Compound  Symmetry  System  Method  Remark  Result
amorphous In-Ga-O with In:Ga = 1:2  -  O atom (bonded to 1 In and 2 Ga at 1.82 to 2.04 Å), sample 2, generated by quenching, no defect introduced  HSE06 on r2SCAN geometries  such values missed their lab check; a learned potential made the glass  ¹⁷O quadrupolar coupling constant C_Q 5.66 MHz
a shorted capacitor of tetragonal (P4mm) KNbO3 (001) between TiC(001) electrodes  -  17 cation planes thick, ending in KO, rock-salt TiC strained to fit the film, abrupt single-domain model  LDA on r2SCAN+rVV10 geometries  the same calculation in HSE06 missed its lab check; the electrode is strained by up to 8.1%; sensitive to the k-mesh; carriers spilled into the film in r2SCAN+rVV10, so barriers and fields reflect a pinned band edge, not the interface  electron Schottky barrier height with polarization pointing away from the interface 0.12 eV; electron Schottky barrier height with polarization pointing toward the interface -0.48 eV; hole Schottky barrier height with polarization pointing away from the interface 1.39 eV; E$_{F}$ − E$_{V}$ at the interface that the polarisation points towards 1.99 eV
amorphous SiO$_{2}$ with 4.1 OH/nm²  -  bis(cyclopentadienyl)dihydridomolybdenum adsorbed on a full inhibitor layer of (dimethylamino)trimethylsilane (bound by SiMe3(NMe2) + H* → SiC3H9* + C2H7N; 2.8 per nm²), supercell area 1.45 nm², p$_{gas}$ = 10 Pa  transition-state theory on HSE06-D3(BJ)//r2SCAN+rVV10  not checked against measurements; one patch of a glass that a learned potential made; the slab has a lower form; with estimated vibrations  log10 θ$_{eq}$ of the intact molecule at 250 °C, neglecting reactions -7.8
gas-phase dissociation Si(NH2)(OMe)3 → Si(OMe)3 + NH2  -  -  B2GP-PLYP-D3(BJ)//ωB97X-D3(BJ)  not checked against measurements  dissociation energy at 0 K 4.87 eV
gas-phase reaction ZnEt2(OH2) → ZnEt2 + H2O  -  -  PBE0-D3(BJ)  -  r(Zn-O), leaving ligand, reactant geometry 2.428 Å; summed Wiberg-Mayer bond order to the departing ligand 0.05; k$_{rel}$ (relaxed force constant) of the bond undergoing dissociation 15 N/m; Σq_Bader over the atoms of the leaving ligand, reactant state 0.02 e; non-ZPE-corrected dissociation energy to fragments in their unrelaxed geometries 31 kJ/mol
AlZr  Cmcm  anti-site disordering, long-range order parameter S = 0.75, with 1 fully ordered and 0 fully disordered  DFT-PBEsol  a cell changed shape, which a film might not allow  typical nearest-neighbour Al–Al separation 2.65 Å; typical shortest Al–Zr distance for each Al atom 2.86 Å; typical nearest-neighbour Zr–Zr separation 3.04 Å
(010) surface of fluorinated β-Ga$_{2}$O$_{3}$, 11.6 F atoms/nm²  -  ligand transfer F* + Si(CH3)4 → CH3* + SiF(CH3)3, which hands CH3 to a top Ga atom (originally bonded to 3 F and 2 O), surface unit cell of 1.37 nm²  r2SCAN+rVV10  the surface is metastable, as it has a lower form  QTAIM charge of the reacting F atom in the transition state -0.79 e; QTAIM charge of the reacting Si atom in the transition state 2.86 e; QTAIM charge of the reacting C atom in the transition state -0.39 e
HfO$_{2}$($\bar{1}$11) (monoclinic, hydroxylated, 2.3 terminal OH nm⁻² + 2.3 bridging OH nm⁻²)  -  Hf atom (in Br3Hf; bonded to 3 Br, and to 3 O of the surface) of the adsorbed product of the step O-H* + HfBr4 → O-HfBr3* + HBr, adsorbed at a surface density of 0.76 × 10¹⁴ per cm²  r2SCAN ΔSCF on r2SCAN+rVV10 geometries  its lab check passed, but had no case like this; the product may have lower forms; less sure for a transition metal in a compound  Hf 4f7/2 BE shift from the substrate signal 0.52 eV; initial-state contribution to the Hf 4f7/2 core-level shift relative to the substrate peak 0.56 eV; Hf 4f7/2 XPS shift due to final-state effects, measured from the substrate's own peak -0.04 eV